Simulation summary

compound, system, method, remark, surface stress along the cell's 5.01 Å edge (positive if tensile) [N/m], surface stress perpendicular to the cell's 5.01 Å edge (positive if tensile) [N/m], magnitude of the shear surface stress along the cell's 5.01 Å edge [N/m]
free-standing (010) slab of polar orthorhombic (Pca21) ZrO2 with 6 cation layers, "biaxially strained by -1.5%, bare surfaces, polar axis [001]", r²SCAN+rVV10, not checked against measurements; it may have no barrier to the lower form; only metastable, -1.38, 1.67, 0.00